Calculated properties

[r2SCAN meta-GGA] YScCuZn in F-43m, #216: average net Bader charge per Y atom = 1.52 e, average net Bader charge per Sc atom = 1.45 e, average net Bader charge per Cu atom = -1.52 e, average net Bader charge per Zn atom = -1.46 e
[r2SCAN meta-GGA] BiAlOsO6 in P312, #149: ρλ along the worst axis = 89.0 ×10⁻¹⁶ Ω m²
[r2SCAN meta-GGA] Ag6RuF12 in R-3, #148: average Bader volume per Ag atom = 18.7 Å³, average Bader volume per Ru atom = 10.2 Å³, average Bader volume per F atom = 13.7 Å³
[r2SCAN meta-GGA] Mg6ZnGa2 in Immm, #71: intensity reflection coefficient at 450 nm = 71 %, intensity reflection coefficient at 550 nm = 53 %, intensity reflection coefficient at 633 nm = 21 %, intensity reflection coefficient at 650 nm = 24 %